Calculated properties

According to DD-r²SCAN, Al on the Y site neighboring Zr on the Y site in cubic Y2O3 (space group Ia-3) (in its lowest form at each charge) (remark: not checked against measurements) has a relaxation volume (charge 0) of -13.8 Å³.
At the DFT-r2SCAN level, As on a lattice site neighboring S on a lattice site in Si (in its lowest form at each charge) shows a relaxation volume (charge +1, Fermi level at the valence band top) of 3.7 Å³, a relaxation volume (charge +1, Fermi level at the conduction band bottom) of 0.9 Å³, a slope of the formation energy with tensile biaxial strain in the (001) plane (charge +1, Fermi level at the valence band top) of -28 meV/%, a slope of the formation energy with tensile strain under uniaxial stress along [110] (charge +1, Fermi level at the valence band top, minimum over orientations) of -73 meV/% and a slope of the formation energy with tensile strain under uniaxial stress along [110] (charge +1, Fermi level at the valence band top, maximum over orientations) of 46 meV/%.
At the DFT-HSE06 level, Mg on the Hf site neighboring Ti on the Hf site in monoclinic HfO2 (space group P2_1/c) (in its lowest form at each charge) (remark: not checked against measurements) shows a relaxation volume (charge 0) of -5.6 Å³, a slope of the formation energy with tensile biaxial strain in the (001) plane (charge 0) of 141 meV/% and a slope of the formation energy with tensile strain under uniaxial stress along [100] (charge 0) of 31 meV/%.
At the DFT-r2SCAN level, Sb on the Ge site neighboring an O vacancy in rutile GeO2 (space group P4_2/mnm) (in its lowest form at each charge) (remark: the pair may not be bound; not checked against measurements) shows a relaxation volume (charge +3, Fermi level at the valence band top) of 10.9 Å³, a relaxation volume (charge +3, Fermi level at the conduction band bottom) of 35.6 Å³, a slope of the formation energy with tensile biaxial strain in the (001) plane (charge +3, Fermi level at the valence band top) of -159 meV/% and a slope of the formation energy with tensile strain under uniaxial stress along [100] (charge +3, Fermi level at the valence band top) of -42 meV/%.
According to DFT-r2SCAN, P hopping between interstitial positions in Ti2N (space group P4_2/mnm) (at rest P takes a site of N and pushes that atom out, at the highest saddle for diffusion in three dimensions, P next to 6 Ti and 1 N, host N displaced off the lattice sites) (remark: rough, from a coarse k-mesh) has a relaxation volume of 19.6 Å³.
At the DFT-HSE06 level, B on the Be site neighboring B on the Be site in α-BeO (in its lowest form at each charge) (remark: not checked against measurements) shows a relaxation volume (charge -1, Fermi level at the valence band top) of 8.2 Å³, a relaxation volume (charge -1, Fermi level at the conduction band bottom) of 0.2 Å³, a slope of the formation energy with tensile biaxial strain in the (001) plane (charge -1, Fermi level at the valence band top) of -314 meV/%, a slope of the formation energy with tensile strain under uniaxial stress along [100] (charge -1, Fermi level at the valence band top, minimum over orientations) of -163 meV/% and a slope of the formation energy with tensile strain under uniaxial stress along [100] (charge -1, Fermi level at the valence band top, maximum over orientations) of -36 meV/%.
According to DFT-HSE06, Al on the Zr site neighboring C on the O site in baddeleyite (ZrO2) (in its lowest form at each charge) (remark: not checked against measurements) has a relaxation volume (charge +3, Fermi level at the valence band top) of 4.3 Å³, a relaxation volume (charge +3, Fermi level at the conduction band bottom) of 2.6 Å³, a slope of the formation energy with tensile biaxial strain in the (001) plane (charge +3, Fermi level at the valence band top) of -50 meV/% and a slope of the formation energy with tensile strain under uniaxial stress along [100] (charge +3, Fermi level at the valence band top) of -4 meV/%.
At the DFT-r2SCAN level, Bi on the Ga site in GaAs (in its lowest form at each charge) shows a relaxation volume (charge +2, Fermi level at the valence band top) of 22.0 Å³, a relaxation volume (charge +2, Fermi level at the conduction band bottom) of 57.4 Å³, a slope of the formation energy with tensile biaxial strain in the (001) plane (charge +2, Fermi level at the valence band top) of -114 meV/% and a slope of the formation energy with tensile strain under uniaxial stress along [110] (charge +2, Fermi level at the valence band top) of -56 meV/%.
According to DFT-HSE06, interstitial Hf in c-BN (in the lowest form on its migration path) (remark: not checked against measurements) has a relaxation volume (charge +2, Fermi level at the valence band top) of 26.6 Å³ and a relaxation volume (charge +2, Fermi level at the conduction band bottom) of 27.7 Å³.
According to DFT-r2SCAN, Ca on the La site neighboring an O vacancy in rhombohedral LaAlO3 (space group R-3c) (in its lowest form at each charge) (remark: rough, as the host's stress is far from linear; not checked against measurements) has a relaxation volume (charge +1, Fermi level at the valence band top) of -2.9 Å³, a relaxation volume (charge +1, Fermi level at the conduction band bottom) of -3.8 Å³, a slope of the formation energy with tensile biaxial strain in the (001) plane (charge +1, Fermi level at the valence band top) of 55 meV/%, a slope of the formation energy with tensile strain under uniaxial stress along [100] (charge +1, Fermi level at the valence band top, minimum over orientations) of -14 meV/% and a slope of the formation energy with tensile strain under uniaxial stress along [100] (charge +1, Fermi level at the valence band top, maximum over orientations) of 26 meV/%.
According to DFT-r2SCAN, He trapped at a vacancy of Al in RhAl (space group Pm-3m) (He next to 8 Rh and 6 Al) (remark: rough, from a coarse k-mesh) has a relaxation volume of -2.4 Å³.
At the DFT-HSE06 level, As on N's site next to interstitial Li in wurtzite GaN (space group P63mc) (in its lowest form at each charge) (remark: not checked against measurements) shows a relaxation volume (charge +1, Fermi level at the valence band top) of 21.9 Å³, a relaxation volume (charge +1, Fermi level at the conduction band bottom) of 28.0 Å³, a slope of the formation energy with tensile biaxial strain in the (001) plane (charge +1, Fermi level at the valence band top) of -429 meV/%, a slope of the formation energy with tensile strain under uniaxial stress along [100] (charge +1, Fermi level at the valence band top, minimum over orientations) of -148 meV/% and a slope of the formation energy with tensile strain under uniaxial stress along [100] (charge +1, Fermi level at the valence band top, maximum over orientations) of -141 meV/%.
According to DD-r²SCAN, C on the Si site neighboring interstitial Na in α-quartz SiO2 (in its lowest form at each charge) (remark: the pair may not be bound; not checked against measurements) has a relaxation volume (charge +2, Fermi level at the valence band top) of -3.8 Å³ and a relaxation volume (charge +2, Fermi level at the conduction band bottom) of 37.5 Å³.
At the DFT-PBEsol level, interstitial Na in ZnSe (in the lowest form on its migration path) (remark: not checked against measurements) shows a relaxation volume (charge +1, Fermi level at the valence band top) of 17.6 Å³ and a relaxation volume (charge +1, Fermi level at the conduction band bottom) of 27.4 Å³.
At the DFT-HSE06 level, Be on the Al site neighboring Ti on the Al site in AlN (in its lowest form at each charge) (remark: not checked against measurements) shows a relaxation volume (charge +1, Fermi level at the valence band top) of 0.9 Å³, a relaxation volume (charge +1, Fermi level at the conduction band bottom) of 7.9 Å³, a slope of the formation energy with tensile biaxial strain in the (001) plane (charge +1, Fermi level at the valence band top) of 81 meV/%, a slope of the formation energy with tensile strain under uniaxial stress along [100] (charge +1, Fermi level at the valence band top, minimum over orientations) of 28 meV/% and a slope of the formation energy with tensile strain under uniaxial stress along [100] (charge +1, Fermi level at the valence band top, maximum over orientations) of 30 meV/%.
At the DFT-HSE06 level, Sn on the In site neighboring an In vacancy in CuAu-type InGaAs2 (an ordered alloy, in its lowest form at each charge) (remark: not checked against measurements) shows a relaxation volume (charge -2, Fermi level at the valence band top) of -26.1 Å³, a relaxation volume (charge -2, Fermi level at the conduction band bottom) of -59.4 Å³, a slope of the formation energy with tensile biaxial strain in the (001) plane (charge -2, Fermi level at the valence band top) of 193 meV/%, a slope of the formation energy with tensile strain under uniaxial stress along [100] of the tetragonal cell (charge -2, Fermi level at the valence band top, minimum over orientations) of 93 meV/% and a slope of the formation energy with tensile strain under uniaxial stress along [100] of the tetragonal cell (charge -2, Fermi level at the valence band top, maximum over orientations) of 96 meV/%.
At the DFT-PBEsol level, interstitial S in sinoite (Si2N2O) (in the lowest form on its migration path) (remark: a rival form or path lies close; not checked against measurements) shows a relaxation volume (charge 0) of 5.2 Å³.
At the DD-r²SCAN level, Al on the Si site neighboring C on the Si site in 3C-SiC (in its lowest form at each charge) (remark: not checked against measurements) shows a relaxation volume (charge -1, Fermi level at the valence band top) of -5.9 Å³, a relaxation volume (charge -1, Fermi level at the conduction band bottom) of -5.6 Å³, a slope of the formation energy with tensile biaxial strain in the (001) plane (charge -1, Fermi level at the valence band top, minimum over orientations) of 101 meV/%, a slope of the formation energy with tensile biaxial strain in the (001) plane (charge -1, Fermi level at the valence band top, maximum over orientations) of 125 meV/%, a slope of the formation energy with tensile strain under uniaxial stress along [110] (charge -1, Fermi level at the valence band top, minimum over orientations) of 47 meV/% and a slope of the formation energy with tensile strain under uniaxial stress along [110] (charge -1, Fermi level at the valence band top, maximum over orientations) of 68 meV/%.
According to DD-r²SCAN, Si on Al's site next to Zn on Al's site in α-Al2O3 (space group R-3c) (in its lowest form at each charge) (remark: not checked against measurements) has a relaxation volume (charge 0) of 1.8 Å³, a slope of the formation energy with tensile biaxial strain in the (001) plane (charge 0) of -52 meV/% and a slope of the formation energy with tensile strain under uniaxial stress along [100] (charge 0) of -18 meV/%.
According to DFT-HSE06, Hf on La's site next to interstitial O in hexagonal La2O3 (space group P-3m1) (in its lowest form at each charge) (remark: not checked against measurements) has a relaxation volume (charge +1, Fermi level at the valence band top) of 3.4 Å³, a relaxation volume (charge +1, Fermi level at the conduction band bottom) of 4.3 Å³, a slope of the formation energy with tensile biaxial strain in the (001) plane (charge +1, Fermi level at the valence band top) of 54 meV/%, a slope of the formation energy with tensile strain under uniaxial stress along [100] (charge +1, Fermi level at the valence band top, minimum over orientations) of -35 meV/% and a slope of the formation energy with tensile strain under uniaxial stress along [100] (charge +1, Fermi level at the valence band top, maximum over orientations) of 74 meV/%.
At the DFT-r2SCAN level, Pd on the In site in InP (in its lowest form at each charge) (remark: the spin is unsure) shows a relaxation volume (charge -1, Fermi level at the valence band top) of -12.9 Å³, a relaxation volume (charge -1, Fermi level at the conduction band bottom) of -26.6 Å³, a slope of the formation energy with tensile biaxial strain in the (001) plane (charge -1, Fermi level at the valence band top, minimum over orientations) of 14 meV/%, a slope of the formation energy with tensile biaxial strain in the (001) plane (charge -1, Fermi level at the valence band top, maximum over orientations) of 68 meV/%, a slope of the formation energy with tensile strain under uniaxial stress along [110] (charge -1, Fermi level at the valence band top, minimum over orientations) of -26 meV/% and a slope of the formation energy with tensile strain under uniaxial stress along [110] (charge -1, Fermi level at the valence band top, maximum over orientations) of 40 meV/%.
At the DFT-r2SCAN level, He trapped at a vacancy of Pd in Pd2Si (space group P-62m) (the lowest of the inequivalent Pd sites, He next to 5 Si and 12 Pd) (remark: rough, from a coarse k-mesh) shows a relaxation volume of 0.2 Å³.
According to DFT-r2SCAN, S on the P site in GaP (in its lowest form at each charge) (remark: not checked against measurements) has a relaxation volume (charge +1, Fermi level at the valence band top) of 2.3 Å³, a relaxation volume (charge +1, Fermi level at the conduction band bottom) of -0.7 Å³, a slope of the formation energy with tensile biaxial strain in the (001) plane (charge +1, Fermi level at the valence band top) of -15 meV/% and a slope of the formation energy with tensile strain under uniaxial stress along [110] (charge +1, Fermi level at the valence band top) of -7 meV/%.
At the DFT-HSE06 level, Be on Ga's site next to Si on Ga's site in beta-Ga2O3 (space group C2/m) (in its lowest form at each charge) (remark: not checked against measurements) shows a relaxation volume (charge 0) of -12.5 Å³, a slope of the formation energy with tensile biaxial strain in the (001) plane (charge 0) of 176 meV/% and a slope of the formation energy with tensile strain under uniaxial stress along [100] (charge 0) of 14 meV/%.